Simulation summary

Formula & Case & Functional & Remark & Stable charge across the gap of β-Ga2O3 [e] \\
\hline
Al on Ga's site with added H near the interface of amorphous Al2O3 on β-Ga2O3(-201) & 7.0 Å into the β-Ga2O3 from interface 1 & HISS & one site in one model; shallow levels aren't counted; its depth differs with its charge & 1 \\
interstitial H near the amorphous SiO2/β-Ga2O3(010) interface & 2.1 Å into the β-Ga2O3 from interface 2, bonded to 1 O at charge +1, bonded to 1 O at charge -1 & DFT-r2SCAN & one site in one model; shallow levels aren't counted & 1 \\